rearranged, initially bare m-HfO2(001) slab with O replaced at an areal density of 2.8 nm⁻² by 2 Br per O, removal of one surface atom as HfBr4(g), 1.05 nm² cell by r²SCAN+rVV10 (remark: not checked against measurements; a rebuilt layer, which a real surface needn't reach; an upper bound) → removal energy (at the easiest site found, with any ligands taken from the surface) 4.68 eV
an isolated pair of neutral Y and Rh atoms, lowest electronic state found, relative to the separate atoms by scalar-relativistic ωB97M-V (remark: not checked against measurements) → interaction energy (1.3 Å apart) 38.23 eV, interaction energy (1.4 Å apart) 21.20 eV, interaction energy (1.5 Å apart) 10.58 eV, interaction energy (1.6 Å apart) 4.033 eV, interaction energy (1.8 Å apart) -2.196 eV, interaction energy (2 Å apart) -4.052 eV
the reaction MoOBr3* → MoBr3* + O* on Mo(321) by rev-vdW-DF2 (remark: further bonds break past the saddle) → Mo-O distance in the transition state (breaking bond) 2.46 Å, magnitude of the transition state's imaginary frequency (rigid slab) 83 cm-1, net Bader charge on the adsorbate in the transition state -2.09 e, zero-point correction to the forward barrier -0.02 eV
octamethylcyclotetrasiloxane adsorbed on α-cristobalite SiO2(101) with 4.9 single silanols per nm², coverage 0.61 per nm², intact by r²SCAN+rVV10 → net Bader charge on the adsorbate 0.07 e, vacuum level shift on adsorption -0.80 eV
low-density non-crystalline InGaZnO4 (mass density 5.53 g/cm³), O atom (of a hydroxyl; neighbours Ga at 1.88 Å (which has 4 O), Zn at 2.09 Å (4 O), Zn at 2.12 Å (5 O); H at 0.976 Å; 0.98 Å from the defect) at interstitial H (charge +1; as a hydroxyl; nearest metals Ga at 2.3 Å, Zn at 2.6 Å, Zn at 2.7 Å, Ga at 2.9 Å and In at 3.1 Å) by LAK on r²SCAN geometries (remark: such values missed their lab check; a learned potential made the glass) → quadrupole coupling C_Q of ¹⁷O -6.24 MHz, field-gradient asymmetry η 0.65
HfZrO4 [Pc, No. 7], N_{i} defect, polar orthorhombic phase, Hf and Zr in alternate (001) planes, charge 0, spin 1/2, about C1 symmetry, nucleus: Hf with 6 O at 2.06 to 2.24 Å and 1 N at 2.11 Å, 2.11 Å from the atom with the most spin by DD-PBE0 on HSE06 geometries → net spin on the atom (in its Voronoi cell) 0.005 electrons
P21/c HfO2 with 3.12% of the cations replaced by Ba, charge-balanced by O vacancies at 1.56% site concentration, clamped to the polar phase's (001) plane at +3% biaxial strain, in its own lowest orientation, one quasi-random Hf31BaO63 cell by PBEsol (remark: not checked against measurements) → mean static permittivity (at fixed strain) 19.1, static permittivity normal to the film (at fixed strain, with its long axis in the film's plane and its twofold axis in the film's plane) 20.7, mean optical permittivity 4.91, lowest principal static permittivity (at fixed strain) 16.4, middle principal static permittivity (at fixed strain) 20.0, highest principal static permittivity (at fixed strain) 20.8
m-ZrO2, interstitial Ge diffusion, path: the lowest for long-range travel within one plane, charge +4 by HSE06 (remark: not checked against measurements) → migration barrier 2.77 eV
amorphous Ta2O5 surface with an OH density of 4.7 nm⁻², reaction O-H* + Hf(NMe2)4 → O-Hf(NMe2)3* + HNMe2 (Hf(NMe2)4 = tetrakis(dimethylamido)hafnium) at a full inhibitor layer of acetylacetone (enol) (bound by Hacac + OH* → C5H7O2* + H2O; 3.1 per nm²), less one molecule per cell,, 1.27 nm² cell, gas at 10 Pa by transition-state theory on HSE06-D3(BJ)//r²SCAN+rVV10 (remark: not checked against measurements; one patch of a glass that a learned potential made; other bonds change too; the slab has a lower form; with estimated vibrations) → log10 of the reverse rate constant in s⁻¹ (250 °C) 8.3, log10 of the reaction probability per collision (250 °C) 0.0
otherwise clean silicon(001)-2×1, strained by −1.5% in-plane, reaction H* + H* → H2(g) (recombinative desorption) at neighbouring atoms of two dimers in one row (Si-H and Si-H), 2.29 nm² cell by r²SCAN+rVV10 → H-H distance at the transition state (a bond that the reaction forms) 0.90 Å, Si-H distance at the transition state (a bond that the reaction breaks, shorter of two) 1.91 Å, Si-H distance at the transition state (a bond that the reaction breaks, longer of two) 2.00 Å, lower bound on the transition state's imaginary frequency 340 cm-1
solid Ru(C5H4Me)2, molecular crystal, space group P21/c, 4 formula units per primitive cell, hypothetical packing copied from the Fe analogue by PBE0-D4//rev-vdW-DF2 (remark: the same calculation in rev-vdW-DF2 missed its lab check on differences between like compounds; melting and decomposition are ignored; this method overstates metal-organics' vapor pressures, on average over tenfold) → log10 of the vapor pressure in Pa (25 °C) 1.6, log10 of the vapor pressure in Pa (75 °C) 3.6, log10 of the vapor pressure in Pa (125 °C) 5.1, sublimation temperature at a vapor pressure of 1 Torr 309 K
Dy-doped anatase TiO2 with 1 Dy on the Ti sublattice and 1 H at interstitial sites per 8 f.u., lowest arrangement found, stress-free, space group P1, the ideal anatase cell's axes a ≤ b by LDA (remark: the same calculation in r2SCAN+rVV10 missed its lab check; the cell is polar, so this may be a frozen ferroelectric's response) → soft-mode frequency along a 269 cm-1, soft-mode frequency along b 125 cm-1, soft-mode frequency along c 355 cm-1, soft-mode share of the ionic permittivity along a 0.35, soft-mode share of the ionic permittivity along b 0.17, soft-mode share of the ionic permittivity along c 0.11
a-In–Ga–Zn–O with cation ratio In:Ga:Zn = 1:3:2, Zn atom (bonded to 4 O; 3.52 Å from the defect) at an O vacancy holding two H (charge 0; as two H on metals; the missing O was bonded to 2 In and 1 Ga; nearest metals In at 1.8 Å, Ga at 1.8 Å, In at 2.3 Å, Ga at 3.1 Å and Ga at 3.2 Å) by HSE06 on r²SCAN geometries (remark: such values missed their lab check; a learned potential made the glass) → quadrupole coupling C_Q of ⁶⁷Zn 16.0 MHz
silicon-doped ZrO2 in the polar Pca2_1 phase, Si on 6.25% of cation sites, (001) film at -2% biaxial strain, one quasi-random Zr30Si2O64 cell, uniform polarization reversal with oxygen crossing the cation planes, through Pbcm by r²SCAN (remark: not checked against measurements) → switching barrier 148.7 meV per formula unit, energy of the reversed state relative to the start, with the dopants left in place -1.4 meV per formula unit, spontaneous polarization (half the charge switched along c) 78.8 μC/cm²
single Ru vacancy at the mixed Ru/Si-terminated RuSi(211) surface (CsCl type), ideal cut by r²SCAN + transition-state theory with r²SCAN vibrations (remark: this method missed its lab check on pure metals' adatoms; may include the magnetism of the slab's underside; uses lower magnetic states in which it wasn't relaxed; this ideal face wouldn't be stable in equilibrium) → log10 of the defect's own diffusion coefficient in cm²/s at 300 °C (along [01-1]) -20.5
borophosphosilicate glass with three B and two P to 14 Si (modelled as Si28B6P4O75), reaction P=O + NH3 → P(NH2)-OH of one molecule with one P=O bond, at one 1.45 Å bond picked for a low transition state, with the attacked P bonded to O at 1.45, O at 1.56, O at 1.57 and O at 1.58 Å, and the double bond's O to P at 1.45 Å, the 2nd of 2 such by rev-vdW-DF2 on r²SCAN+rVV10 geometries (remark: not checked against measurements; the glass is a bond-switching model) → energy of the molecule beside the bond before it reacts (relative to the free gas and the empty glass) -0.33 eV